Calculated properties

formula & space group & method & result \\
\hline
C$_{12}$H$_{13}$NO & #4 & r2SCAN+rVV10 & E$_f$ -0.12 eV atom⁻¹ \\
NbPt$_5$Al$_4$ & #47 & r²SCAN & average Bader charge of Nb 1.23 e; average Bader charge of Pt -1.97 e; average Bader charge of Al 2.15 e \\
LiAg3O2 & Ibam & r2SCAN shifted to the HSE06 gap & calculated onset energy in excess of the band gap E$_g$ 0.57 eV; direct absorption onset at α = 10 μm⁻¹ 3.22 eV; α$_{direct}$ at λ = 589 nm 0.098 per μm; ideal solar conversion efficiency of a 0.5 micron thick PV cell without phonon-assisted absorption 12.3 % \\
Sm$_2$Pt$_3$Ge$_5$ & #72 & r²SCAN & CIE L* 76; redness (a*) 2; yellowness (b*) 0.00; C*$_{ab}$ 2 \\
ScRhAu$_2$ & #139 & r²SCAN & 3d-projected electron count per Sc site in the occupied bands 1.8; E$_F$-referenced center of mass of the occupied Sc 3d partial DOS -2.53 eV; 4d-projected electron count per Rh site in the occupied bands 8.6; E$_F$-referenced center of mass of the occupied Rh 4d partial DOS -1.72 eV; 5d-projected electron count per Au site in the occupied bands 9.6; E$_F$-referenced center of mass of the occupied Au 5d partial DOS -4.73 eV \\
CsAgBaBr$_4$ & #11 & r2SCAN+rVV10 & conduction-band effective mass 0.41 m₀ \\
cobalt orthoborate & #18 & r2SCAN+U & average Bader charge of Co 1.43 e; average Bader charge of B 2.41 e; average Bader charge of O -1.52 e \\
Sc6Ru5Pt & Immm & r²SCAN & λ$_{dip}$ (reflectance) 460 nm; reflectance at the dip minimum 38 % \\
Ca4In3 & R-3 & r²SCAN & principal EFG component V$_{zz}$ at the In site -10.8 ×10²¹ V/m²; η$_Q$(In) 0.36; magnitude of the In quadrupole coupling constant 201 MHz; highest nuclear quadrupole resonance frequency of indium 33.1 MHz \\
Ta4Cr3 & P6/mmm & r²SCAN & total spin moment (SOC included) 0.17 μB per formula unit \\
Hf$_4$C$_2$BiSb & #187 & r²SCAN & real part of the dielectric constant at a wavelength of 633 nm -4.8; absorptive part ε$_2$ of the complex permittivity for 633 nm light 17 \\
Zr$_2$Co$_3$Sn & #194 & r²SCAN & absorption cross section per particle volume (C$_{abs}$/V) for a small sphere immersed in water, 400 to 700 nm 13 μm²/μm³; absorption cross section per particle volume (C$_{abs}$/V) for a small sphere immersed in water, 700 to 1350 nm 4.7 μm²/μm³ \\